DFT results

When a two-dimensional (2D) nanosheet of ordered MoS0.5Te1.5 (Pmn21) (1 layer) is calculated with mTASK (remark: doubtful), the electron affinity is 3.24 eV. We ran optB88-vdW on a (11-20)-oriented surface of barium ruthenium platinum oxide BaRuPtO6 (P312) (10.5 Å film) and found that its electron affinity is 5.30 eV. We ran GGA-PBEsol on ordered BaSe0.5Te0.5 (100) (Pmmn) (11.9 Å film) and found that its electron affinity is 2.57 eV. We ran HSE on Cu2HfSSe2 (001) (C2/m) (13.3 Å film) and found that its electron affinity is 3.55 eV. We ran revTPSS on a (11-20)-oriented surface of lead monosulfide (PbS) (P63/mmc) (8.1 Å film) and found that its electron affinity is 3.44 eV. Measurements on PbS (Fm-3m) find an electron affinity of 4.6 eV (300 K). We ran v2-sregTM on a (110)-oriented surface of beryllium tin antimonide BeSnSb2 (I-42d) (14.9 Å film) and found that its electron affinity is 4.59 eV. When the (010) surface of ScBi2S4Cl (C2/m) (5.9 Å film) is calculated with r²SCAN+D3(BJ)-ATM, the electron affinity is 4.57 eV. When the (100) surface of Zr2TiO6 (P42/mnm) (9.5 Å film) is calculated with HSE, the electron affinity is 3.89 eV. We ran r²SCAN on CdGe2O5 (100) (P-1) (9.7 Å film) and found that its electron affinity is 4.96 eV. We ran HSE on a (100)-oriented surface of cadmium mercury zinc selenide CdHg2Zn2Se5 (I-4m2) (6.3 Å film) and found that its electron affinity is 4.04 eV. When Li2ZnSiS4 (100) (I-4) (8.3 Å film) is calculated with GGA-PBEsol, the electron affinity is 3.28 eV. When Ra2TeF2 (100) (I4/mmm) (8.9 Å film) is calculated with r²SCAN+D3(BJ)-ATM, the electron affinity is 1.56 eV. When the (0001) surface of CeBr3 (P63/m) (12.9 Å film) is calculated with HSE, the electron affinity is 3.04 eV. When a sheet of ScOBr (Pmmn) (2 layers) is calculated with HSE06+D3(BJ), the electron affinity is 3.27 eV. We ran HSE on a (010)-oriented surface of strontium tin selenide Sr5SnSe6 (C2/m) (6.5 Å film) and found that its electron affinity is 2.13 eV. We ran HSE on the (0001) surface of CdO (P63/mmc) (9.5 Å film) and found that its electron affinity is 4.31 eV.